adsorbate-free W (110) facet, S atom (bonded to H and C, and to 2 W of the surface) of intact adsorbed HexSH, coverage 0.88 per nm² / r2SCAN ΔSCF on r2SCAN+rVV10 geometries (remark: its lab check passed, but had no case like this; at best metastable, as a reacted form is lower) / binding energy E_b of the sulfur 2p3/2 level with respect to the Fermi energy after calibration to one experimental line: 164.10 eV
3C-SiC, Pb_C, neutral / HSE06 (partly with r2SCAN force constants) + T-matrix (remark: not checked against measurements) / frequency of resonant phonon scattering: 3.0 THz
gaseous tetraethoxozirconium (Zr(OEt)4), C atom (bonded to 2 H, O and C; one of 4 alike), isolated molecule / RPBE ΔSCF on r2SCAN+rVV10 geometries (remark: its lab check passed, but lacked some of these elements) / binding energy E_b of the carbon 1s level with respect to the vacuum level on a scale anchored to one measured peak: 291.66 eV / C 1s CLS relative to C coordinated to 4 H in an isolated CH4 molecule: 0.82 eV
gas-phase reaction AlH2(OiPr) → AlH2(OH) + propene / r2SCAN-D4//PBE0-D3(BJ) (remark: not checked against measurements) / ΔrH(298 K): 61.2 kJ/mol
aqueous-phase [PbCl2(OH)]−, trigonal pyramidal, singlet / B3LYP-D4/C-PCM with no outer waters / largest harmonic wavenumber: 3784 cm^-1
gas-phase reaction TiCl(OiPr)3 → TiCl(OiPr)2 + OiPr / a collision-limit estimate on r2SCAN-D4//PBE0-D3(BJ) (remark: not checked against measurements) / upper limit of log10 k∞ (k∞ in s⁻¹) at 200 °C: -25.1 / upper limit of log10 k∞ (k∞ in s⁻¹) at 300 °C: -17.1 / upper limit of log10 k∞ (k∞ in s⁻¹) at 400 °C: -11.6
TiSi2 [Fddd], P migration by the interstitial mechanism, at rest P takes a site of Si and pushes that atom out, with a the shortest axis and c the longest, in the fastest direction, along [100] / r2SCAN + harmonic transition-state theory (remark: not checked against measurements; a lower, broken-up form of the interstitial isn't counted; one saddle of the network is mostly a move of host atoms, with an assumed prefactor; an unconverged hop may be higher; the path seems to pass a lower site, so the real barrier is higher; most of the impurity would be trapped at vacancies, so a measured diffusivity would be lower) / log10 diffusivity (m²/s, T = 100 °C): -10.6 / log10 diffusivity (m²/s, T = 400 °C): -9.5 / log10 diffusivity (m²/s, T = 800 °C): -9.1 / diffusion activation energy Q (from the slope of the Arrhenius plot at 400 °C): 0.16 eV / log10 of the diffusion pre-exponential factor D_0 (m²/s) at 400 °C: -8.3
bare Ru(0001), (cyclopentadienyl)tris(dimethylamido)hafnium adsorbed on a full inhibitor layer of diethyl sulfide (bound by Et2S → C2H5S* + C2H5*; 2.5 per nm²), 1.57 nm² cell / optB88-vdW//r2SCAN+rVV10 (remark: not checked against measurements) / non-dissociative adsorption energy (negative if bound): -1.10 eV